Computed values

Y₆P₂TeSe₃ (No. 12), (100) facet, Se termination above P by r2SCAN -> work function 2.9 eV
Sr₂LaPt (No. 129), (101) facet, SrLa termination above Pt by r2SCAN -> work function 2.7 eV
CaMn4Al8 (I4/mmm), (110) surface, ending in 2 Al over 2 Al and 2 Mn by r2SCAN -> work function 4.2 eV
Ti₃CrC₂As₂ (No. 156), (10-12) facet, Ti termination above TiAs by r2SCAN -> work function 3.7 eV